- an extra In atom in amorphous Ga2O3, charge +3, mean over cells: PBEsol on r2SCAN geometries (remark: not checked against measurements; a learned potential made the glass) activation barrier for moving 10 Å from the ground-state site 2.77 eV
- a single Ir adatom at an A step (with a square microfacet) of Ni(111): transition-state theory on r2SCAN+rVV10 with RPBE's prefactor (remark: this method missed its lab check on barriers) per-path rate constant for interlayer hopping down the step at 25 °C 0.0021 s⁻¹, per-path rate constant for interlayer hopping down the step at 100 °C 2.1 s⁻¹, per-path rate constant for interlayer hopping down the step at 250 °C 5500 s⁻¹, per-path rate constant for interlayer hopping down the step at 400 °C 430000 s⁻¹
- Co(CO)3(NO)(a) → Co(CO)3(a) + NO(a) on Si-terminated CoSi2(111) with 5.4 adsorbed CH3 per nm², slab area 1.12 × 10⁻¹⁴ cm² per cell: RPBE//rev-vdW-DF2 (remark: the surface itself rearranges; any barrier to entering the layer is left out) transition-state energy relative to the gas-phase reactant 1.12 eV
- N/Cu(110) at a coverage of 11.2 atoms/nm², recoil ejection of N from the surface, T = 0 K, cell area A = 0.72 nm², outward recoil ⊥ surface, outermost N bound to 4 substrate Cu atoms: r2SCAN molecular dynamics (remark: this method missed its lab check on differences between elements' cohesive energies; from the kinematics of one elastic head-on hit from behind, so not a sputtering threshold) incident He ion energy E_i at which T_max reaches the recoil threshold 8.69 eV, incident Ne ion energy E_i at which T_max reaches the recoil threshold 6.21 eV, incident Ar ion energy E_i at which T_max reaches the recoil threshold 7.82 eV, incident Kr ion energy E_i at which T_max reaches the recoil threshold 12.2 eV, incident Xe ion energy E_i at which T_max reaches the recoil threshold 17.3 eV, incident e⁻ energy at the onset of ejection by direct momentum transfer 37.0 keV
- beta-Ga2O3, Be_Ga-V_O complex, charge -1, on the O site with 3 Ga at 1.84 to 1.94 Å and the Ga site with 6 O at 1.94 to 2.07 Å, atom: Ga with 3 O at 1.90 to 1.95 Å and 1 Ga at 2.43 Å, 1.6 Å from the defect: r²SCAN (remark: the vacancy's electrons may be shared out unevenly) Ga Bader charge q (ground state) 1.31 e, change in Ga Bader charge relative to the perfect crystal -0.60 e
- an O vacancy in amorphous In-Ga-Zn oxide (In:Ga:Zn = 10:1:1), 177-atom sample no. 3: DD-PBE0 + transition-state theory with r2SCAN prefactors (remark: a learned potential made the glass; not checked against measurements; corrected for the glass's own relaxation) log10 of the diffusion pre-exponential factor D_0 in cm²/s, charge state +2, 100 to 400 °C -0.8
- uncoated GaN(10-10) substrate, ordered monolayer of the thiol C12H10S (R-SH → RS* + H*, R = biphenyl-4-yl, H* on a surface anion), coverage 3.04 molecules nm⁻², 1 per surface cell: r2SCAN+rVV10 on rev-vdW-DF2 geometries (remark: not checked against measurements) grafting energy per molecule from the vapour onto the ungrafted surface (favourable when negative) -3.63 eV
- rhombohedral Bi2Te3, Au_i: HSE (remark: a lower state may be missing; spin-orbit coupling matters here, and is left out; less sure for a partly filled d or f shell; a charge may not be stable; this method missed its lab check) transition level ε(+1/+3) measured from the VBM 0.01 eV, transition level ε(+1/+3) measured down from the CBM 0.86 eV
- SiCl(CH2)(CH3)2 + NH3 abstraction channel of the gas-phase SiCl(CH3)3 + NH2 reaction: CCSD(T)//ωB97X-D3(BJ) enthalpy change from reactants to products at 298 K -22.1 kJ mol⁻¹
- alpha-Al2O3 [#167], Ge_Al-La_Al complex, charge 0, spin 1/2, about C1 symmetry, nucleus: O with 3 Al at 1.82 to 1.97 Å and 1 Ge at 1.96 Å, 1.96 Å from the atom with the most spin: DD-PBE0 on HSE06 geometries (remark: this charge is never the stable one) ¹⁷O isotropic hyperfine coupling constant -117 MHz, ¹⁷O anisotropic hfi parameter (A∥ − a)/2 -19.2 MHz, ¹⁷O quadrupole coupling constant 2.58 MHz, spin-up minus spin-down electron count in the atom's Voronoi cell 0.114 electrons
- the reaction Mo(acac)3* → Mo(acac)2* + acac* on Mo(110) precovered with 4.6 CH3 per nm², 1.75 nm² cell, acac: acetylacetonate: harmonic transition-state theory on optB88-vdW//rev-vdW-DF2 (remark: the same calculation in rev-vdW-DF2 missed its lab check on clean surfaces' barriers; any barrier to entering the layer is left out; may be too fast, as any rise to the separated fragments isn't counted) log10 of the probability of reaction per impinging gas molecule at 300 °C, provided the layer does not block it 0.0
- aqueous conversion of [Ti(C6H13NO3)(OH)2] (distorted octahedral, singlet, ligand bound by 2 alcohol O, 1 alcohol OH and 1 amine N, protonated at coordinated alcohol O) to [Ti(C6H12NO3)(OH)] (trigonal bipyramidal, singlet, ligand bound by 3 alcohol O and 1 amine N), balanced by liquid water; ligand, in any protonation state: triethanolamine: r2SCAN-D4/SMD//B3LYP-D4 with no outer waters (remark: not checked against measurements) standard ΔG at 25 °C -16.9 kJ mol⁻¹
- Si0.5Ge0.5(100)(2×1) with two Cl per dimer (one on each atom), etch step (*Ge)GeCl3 + *Si-Cl → *Ge-*Si + GeCl4(g), where the two that stay were already bonded before the step (GeCl4 leaving, with a neighbour's Cl; once the site has reacted with 2 HCl), Ge site with initial bond lengths Ge–Cl 2.15, 2.15, 2.16 Å and Ge–Ge 2.49 Å, 2.49 Å bond cleaved, 1.22 nm² cell: r2SCAN+rVV10 (remark: not checked against measurements; includes the strain of a crowded layer; one random arrangement of the alloy) reaction energy (to the separated products, at the best site found) 1.74 eV
- Ru [#194], cleavage fracture on a (0001) plane decorated with Co_Ru substitutional defects, Co coverage 3.95 atoms nm⁻² or 1 per 4 primitive 1×1 cells, no net cell charge, cleavage through a 2.13 Å interlayer gap: r²SCAN tensile stress across the cleavage plane when rigidly opened by 0.25 Å 31.1 GPa, tensile stress across the cleavage plane when rigidly opened by 0.45 Å 37.1 GPa, tensile stress across the cleavage plane when rigidly opened by 0.53 Å 37.5 GPa, tensile stress across the cleavage plane when rigidly opened by 0.65 Å 36.9 GPa, tensile stress across the cleavage plane when rigidly opened by 0.9 Å 32.4 GPa, tensile stress across the cleavage plane when rigidly opened by 1.4 Å 20.2 GPa
- OH-terminated SiO2(101) (α-cristobalite, single silanols, 4.9 OH nm⁻²), etch step (*CH2)SiF3 + H2O(g) → *CH3 + SiF3(OH)(g) (H2O breaking the last Si-C back bond), simulation box with 1.63 nm² in-plane area: HSE06-D3(BJ)//r2SCAN+rVV10 (remark: not checked against measurements) E_ads = E(surface + reactant) − E(surface) − E(reactant) -0.57 eV, net energy change from isolated reactants to isolated products -0.57 eV, reaction energy E_rxn (separated reactants to separated products, best of the sites sampled) -0.63 eV, energy of the adsorbed products relative to the separated reactants -1.26 eV, desorption energy E_des of the volatile product 0.69 eV
- HfZrO4 [P21], interstitial Pt, an ordered alloy: r2SCAN with HSE06 band edges (remark: a lower state may be missing; spin-orbit coupling matters here, and is left out; less sure for a partly filled d or f shell; the host's gap may be too narrow) transition level ε(0/+2) measured from the VBM 2.90 eV, transition level ε(0/+2) measured down from the CBM 2.80 eV